DFT results

compound & case & theory & E_surf [J/m²] \\
\hline
Heusler MnNi2Al & (110) surface, film thickness 8.1 Å & PBEsol & 2.02 \\